{"compound": "Au3Cd", "space_group": "Pm-3m", "method": "r2SCAN + Boltzmann transport with electron-phonon scattering", "remark": "this method missed its lab check on Hall coefficients for a constant mean free path", "ordinary low-field Hall coefficient RH at 295 K (negative for electrons) [×10⁻¹⁰ m³/C]": -0.497, "phonon-limited μH(295 K) [cm²/(V s)]": 8.0}
{"compound": "zinc-blende AlAs", "space_group": "F-43m", "system": "Sb on As's site, neutral", "method": "r2SCAN + T-matrix and Boltzmann transport", "remark": "this method missed its lab check", "critical defect density nc for a 10% loss of lattice thermal conductivity (LTC) at 300 K [per cm³]": 7e+18, "critical defect density nc for a 50% loss of lattice thermal conductivity (LTC) at 300 K [per cm³]": 1e+20}
{"compound": "tetragonal W2B", "space_group": "I4/mcm", "experimental value": "a = 5.568 Å (tetragonal)", "method": "DFT-r2SCAN", "remark": "the lattice has imaginary phonons at 295 K in one or more functionals", "lattice parameter a [Å]": 5.560, "lattice parameter c [Å]": 4.760}
{"compound": "P-substituted 3C-SiC (F-43m, 1.56% of the Si sublattice, dopant concentration 7.6×10²⁰ cm⁻³)", "system": "periodic array of neutral dopants, at the undoped r2SCAN lattice, no spin-orbit coupling", "method": "TASK on r2SCAN geometries", "remark": "not checked against measurements", "rigid-band EF − E_CBM of the pure host at equal electron concentration [eV]": 0.450, "Fermi-level density of states N(EF) for the same number of electrons in rigid host bands [per eV per cm³]": 2.7e+21}
{"compound": "gaseous SnOBr2", "system": "name: dibromooxotin", "method": "B2GP-PLYP-D3(BJ)//ωB97X-D3(BJ)", "remark": "not checked against measurements", "vertical ionization energy [eV]": 10.13, "adiabatic ionization energy [eV]": 9.68, "EA_vert [eV]": 1.75, "adiabatic electron affinity (AEA) [eV]": 2.75, "anion VDE [eV]": 4.08}
{"compound": "gas-phase dissociative ionization e⁻ + As(NMe2) → As + NMe2⁺ + 2 e⁻", "method": "PBE0-D3(BJ)//ωB97X-D3(BJ)", "remark": "not checked against measurements; a ground state's spin is unsure; the ion is taken intact, though it has a lower isomer", "thermodynamic threshold (T = 0 K) [eV]": 10.89}
{"compound": "4H-SiC", "system": "(Va_{C} + Va_{Si}) complex, 4H polytype, charge -1, spin 1/2, on the quasi-cubic site of C and the quasi-cubic site of Si, about Cs symmetry, nucleus: C with 4 Si at 1.88 to 1.90 Å, 2.93 Å from the atom with the most spin, mean of 2 alike", "method": "PBEsol on HSE06 geometries", "remark": "a mean over unlike nuclei or directions", "isotropic HFCC for ¹³C [MHz]": 10.8, "dipolar part of the ¹³C hyperfine interaction, (A∥ − A_iso)/2 [MHz]": 4.21, "net spin within the atom's Voronoi cell [electrons]": 0.038}
{"compound": "aqueous conversion of [Mn(NH3)3(OH)(H2O)]⁺ (trigonal bipyramidal, sextet) to [Mn(NH3)3(OH)(H2O)2]⁺ (octahedral, sextet)", "system": "balanced by liquid water", "method": "ωB97M-V/SMD//B3LYP-D4 with 12 explicit outer waters and a learned potential's vibrations", "remark": "not checked against measurements; unsure by about 10 kJ/mol", "ΔG⦵ at 25 °C [kJ/mol]": 1.0}
{"compound": "amorphous InGaO_x (In/Ga = 1/1)", "system": "In atom (neighbours O at 2.01, 2.11, 2.12, 2.20 and 2.57 Å; H at 2.21 Å; nearest metal In at 3.36 Å; 2.21 Å from the defect) at an O vacancy holding two H (charge +1; as H2; the missing O was bonded to 3 Ga; nearest metals Ga at 1.8 Å, Ga at 2.2 Å, Ga at 2.3 Å, Ga at 3.3 Å and In at 3.4 Å)", "method": "HSE06 on r2SCAN geometries", "remark": "a learned potential made the glass; it may ionize in a larger cell; this form is never the stable one in HSE06", "s-orbital spin population in the atom's PAW sphere [electrons]": 0.047, "p-projected spin density integrated over the atomic PAW sphere [electrons]": 0.032, "d-projected spin population within the atomic PAW sphere [electrons]": 0.009}
{"compound": "Cr(CO)6 adsorbed on bare NiSi(010), in the setting Pnma, whose b is the shortest axis", "system": "coverage 0.89 per nm², intact", "method": "r2SCAN+rVV10", "remark": "the thin slab distorts; the surface is metastable, as it has a lower form; at best metastable, as a reacted form is lower in r2SCAN+rVV10", "shortest C_ads–Ni_surf bond distance [Å]": 2.04, "shortest C_ads–Si_surf bond distance [Å]": 1.88, "shortest O_ads–Si_surf bond distance [Å]": 1.68, "largest Δr(C–O) upon adsorption [Å]": 0.227, "largest Δr(Cr–C) upon adsorption [Å]": 0.202}
{"compound": "TiCl* -> Ti* + Cl* on TiN(100) terminated by both N and Ti", "method": "RPBE//rev-vdW-DF2", "remark": "this method puts whole depositions too far uphill", "reaction energy with each species adsorbed separately [eV]": 1.09}
{"compound": "gas-phase reaction NbI5 → NbI4 + I", "method": "a collision-limit estimate on r2SCAN-D4//PBE0-D3(BJ)", "remark": "not checked against measurements", "log₁₀ of the upper-bound high-pressure-limit rate coefficient in s⁻¹ at 200 °C": 1.6, "log₁₀ of the upper-bound high-pressure-limit rate coefficient in s⁻¹ at 300 °C": 4.2, "log₁₀ of the upper-bound high-pressure-limit rate coefficient in s⁻¹ at 400 °C": 6.1}
{"compound": "exchange reaction SnCl4(g) + SiH2Cl2(g) → SnHCl3(g) + SiHCl3(g)", "method": "ωB97X-D3(BJ)", "singlet TS entropy relative to isolated reactants (T = 298 K, p = 1 bar) [J/(mol K)]": -166.1, "zero-point energy of the singlet transition state relative to the separated reactants [kJ/mol]": 3.5}
{"compound": "MoOF2* on Mo(321)", "method": "detailed balance with unit sticking on r2SCAN+rVV10//rev-vdW-DF2", "remark": "the same calculation in rev-vdW-DF2 missed its lab check on binding energies; some starts fell apart, so it may be short-lived", "log10 of the desorption rate constant in s⁻¹ at 200 °C": -41.8, "log10 of the desorption rate constant in s⁻¹ at 300 °C": -31.2, "log10 of the desorption rate constant in s⁻¹ at 400 °C": -23.8}
{"compound": "interfacial C in the Mo(110)/Si3N4(0001) coincidence interface (beta polymorph of Si3N4)", "system": "one solute atom per 1.05 nm², matched at 15:2 surface cells, rotated by 19.5°, Si3N4 strained by 3.6% and 1.5%", "method": "DFT-r2SCAN", "remark": "not checked against measurements; an idealized interface, with no sites tried inside the Si3N4; the fracture surfaces are metastable", "interstitial-solute segregation energy to the Mo fracture surface from bulk molybdenum (negative for favorable segregation) [eV]": -1.59}
{"compound": "vacuum-separated HfO2 (001) slab containing 6 cation layers and constructed from the monoclinic structure (space group P21/c)", "system": "2×1 cell, bare, doped with 2 N for O and 1 O vacancy per 53 Å² cell, dopants in the second cation layer", "method": "r2SCAN+rVV10", "remark": "not checked against measurements", "dissolution energy of N from NH3 with formation of H2O [eV per N]": 3.418, "vacuum-level step change ΔΔE_vac (doped minus undoped, dopant side minus opposite side) [eV]": -0.19}
{"compound": "gaseous BiEt", "method": "PBE0-D3(BJ)", "dipole moment [D]": 0.53, "HOMO level [eV]": -5.70, "calculated E_gap (HOMO-LUMO) [eV]": 3.32, "ZPE correction to the electronic energy [kJ/mol]": 168.3, "standard molar entropy at 298 K [J/(mol K)]": 315, "harmonic frequency of the strongest IR band [cm⁻¹]": 3028}
{"compound": "SiH3(NiPr2) on dried a-SiO2, free OH density 1.4 × 10¹⁴ cm⁻², with strained, exposed Si", "system": "coverage 0.69 per nm², intact", "method": "r2SCAN+rVV10", "remark": "one small patch, and a learned potential made the glass; the surface is metastable, as it has a lower form; at best metastable, as a reacted form is lower in r2SCAN+rVV10", "E_def(surface) [eV]": 1.31, "molecular deformation energy on adsorption [eV]": 0.69, "interaction energy between the distorted adsorbate and distorted surface [eV]": -3.50, "nonlocal dispersion component of E_ads [eV]": -0.57}
{"compound": "bare TiN(100) versus amorphous SiO2 with 4.1 OH per nm²", "system": "initial uptake of tricarbonyl(1,3-cyclohexadiene)ruthenium after the inhibitor (dimethylamino)trimethylsilane (100 Pa; a full layer wherever it stays), precursor at 10 Pa", "method": "transition-state theory on r2SCAN+rVV10 (no better than guessing on published processes)", "remark": "this method missed its lab check on sticking probabilities; first steps on ideal surfaces, not a film's selectivity; one patch of a glass that a learned potential made; the limits are for a further step that takes 1 s or no time; the slab has a lower form; this approach missed its lab check on selectivity; uptake on SiO2 is rough; uptake on TiN(100) may be too high", "lower limit of log10 of the uptake rate on TiN(100) over that on SiO2 at 150 °C": 23.9, "lower limit of log10 of the uptake rate on TiN(100) over that on SiO2 at 250 °C": 19.1, "log10(r_TiN(100)/r_SiO2) upper bound (150 °C)": 53.8, "log10(r_TiN(100)/r_SiO2) upper bound (250 °C)": 45.1}
{"compound": "fluorinated anatase TiO2(101) at an F density of 10.3 per nm²", "system": "reaction Ti* + 4 F* + CH4(g) → Ti vacancy + TiF3(CH3)(g) + HF(g) at a top Ti atom (originally bonded to 4 O and 2 F), 1.16 nm² cell", "method": "RPBE//r2SCAN+rVV10", "remark": "r2SCAN+rVV10 missed its lab check on which materials etch", "overall ΔE per removed atom [eV]": 3.23}
{"compound": "gas-phase dissociative electron attachment e⁻ + GaH2(NEtMe) → GaH2⁻ + NEtMe", "method": "ωB97M-V//ωB97X-D3(BJ)", "remark": "not checked against measurements", "thermodynamic threshold (T = 0 K) [eV]": 2.18}
{"compound": "gas-phase dissociative electron attachment e⁻ + SnMe2(tBu) → SnMe2⁻ + tBu", "method": "PBE0-D3(BJ)//ωB97X-D3(BJ)", "remark": "not checked against measurements", "thermodynamic threshold (T = 0 K) [eV]": 0.45}
{"compound": "amorphous GaZnO_x (Ga/Zn = 1/2)", "system": "O atom (of those within 4 Å) whose 1s level changes most at interstitial H (charge -1)", "method": "r2SCAN ΔSCF", "remark": "not checked against measurements; a learned potential made the glass; without the cell's charged background, about 0.2 eV higher per unit of positive charge; some sites include a lasting rearrangement of the glass; most sites probably have a lower form", "site-averaged O 1s CLS (8 sites, site BE minus mean O BE in the defect-free film) [eV]": -0.13, "lowest of 8 site-resolved oxygen 1s binding-energy shifts, with the oxygen mean in the defect-free film taken as zero [eV]": -0.69, "shift in O 1s core-electron binding energy (ΔCEBE) from the O average of the film without defects, maximum of 8 sites [eV]": 0.12}
{"compound": "HN(CH3)2(a) → CH3NHCH2(a) + H(a) on the Cu(111) facet", "method": "r2SCAN+rVV10//rev-vdW-DF2", "remark": "the same calculation in rev-vdW-DF2 missed its lab check", "Ea from the adsorbed reactant [eV]": 1.39, "apparent activation energy relative to the gas-phase reactant [eV]": 0.32}
{"compound": "β-Si3N4", "system": "As_{Si}, charge -1, As relaxed off the site, like an interstitial beside a vacancy", "method": "DFT-r2SCAN", "As displacement from the ideal lattice site [Å]": 1.52}
{"compound": "MoS2", "system": "recoiling Mo atom, 2H polytype, bonded to 6 S, 150-atom cell at 0 K, at r2SCAN+rVV10's lattice, kicked about 3° off the line of one of its bonds, towards that neighbour, 3° from pointing at a bonded neighbour, 130° from the c axis, on a line that passes 0.1 Å from the S atom 2.4 Å ahead", "method": "r2SCAN molecular dynamics", "remark": "not checked against measurements; from the kinematics of one head-on collision with a free atom", "lowest Xe ion impact energy that can deliver the threshold recoil for any residual damage [eV]": 16.8, "minimum incident electron energy to transfer the threshold displacement energy (any surviving defect) [keV]": 486}
{"compound": "amorphous InGaZnO4 (cooled at 270 K/ps)", "system": "O atom (bonded to 1 In, 2 Ga and 1 Zn; to 1 In, 1 Ga and 1 Zn without the defect; 2.71 Å from the defect) at an O vacancy holding two H (charge 0; as two H on metals; the missing O was bonded to 1 In, 1 Ga and 2 Zn; nearest metals Ga at 1.9 Å, Zn at 2.1 Å, Zn at 3.1 Å, In at 3.3 Å and In at 3.4 Å)", "method": "LAK on r2SCAN geometries", "remark": "such values missed their lab check; a learned potential made the glass; includes a lasting rearrangement of the glass", "C_Q (e²qQ/h) of ¹⁷O [MHz]": 2.93}
{"compound": "monoclinic HfO2(010) between TiN(001) electrodes", "system": "model's 10 O atoms bonded to two Hf and one Ti in the monoclinic HfO2(010) in a stack", "method": "PBEsol on r2SCAN geometries", "remark": "atoms' shifts narrowly missed their lab check; one small model of the interface; the stack has a lower, rebuilt form; the shift's zero is unsure by a few tenths of an eV", "mean O 1s core-electron binding energy (CEBE) shift in the initial-state picture, relative to the mean CEBE 3–5.5 Å from the metal in monoclinic HfO2(010) [eV]": -0.23, "lowest O 1s binding-energy shift in the initial-state approximation, with respect to the average for atoms 3–5.5 Å from the metal in monoclinic HfO2(010) [eV]": -0.64, "highest initial-state ΔEB(O 1s) relative to the mean EB between 3 and 5.5 Å from the metal in monoclinic HfO2(010) [eV]": -0.01}
{"compound": "the gas-phase reaction [ZnMeF]2 → 2 ZnMeF", "method": "r2SCAN-D4//PBE0-D3(BJ)", "remark": "not checked against measurements", "dissociation enthalpy at 298 K [kJ/mol]": 113.9}
{"compound": "H2O/Ge(100)-(2×1)-Cl (one Cl bonded to each dimer atom)", "system": "coverage 0.78 per nm², intact", "method": "r2SCAN+rVV10", "O-H(ads)···Cl hydrogen bond length (shortest, H···Cl) [Å]": 2.38, "largest Δr(O–H) upon adsorption [Å]": 0.009}
{"compound": "surface-hydroxylated (0001) α-Al2O3 (areal density of bridging OH = 15.3 nm⁻²)", "system": "O atom (in C2H6AlO3; bonded to C and O; accepting an H bond from O) of the adsorbed product of the step O-AlMe2* + O3 → O-AlMe(OOOMe)* (earlier: AlMe3 monomer binds at O-H and loses Me as CH4), coverage 0.73 per nm²", "method": "PBEsol ΔSCF on r2SCAN+rVV10 geometries", "remark": "not checked against measurements; the product may have lower forms; less sure, as electrons probably drifted into a level that the hole pulls down", "O 1s XPS chemical shift referenced to the O-bonded O atom of gas-phase O3 [eV]": -4.15}
{"compound": "isolated Ar⁰–Zr⁰ atom pair", "system": "lowest electronic state found, relative to the separate atoms", "method": "scalar-relativistic Hartree-Fock", "remark": "not checked against measurements", "E_int at R = 1.2 Å [eV]": 65.27, "E_int at R = 1.3 Å [eV]": 45.97, "E_int at R = 1.4 Å [eV]": 32.64, "E_int at R = 1.5 Å [eV]": 23.35, "E_int at R = 1.6 Å [eV]": 16.69, "E_int at R = 1.8 Å [eV]": 8.461}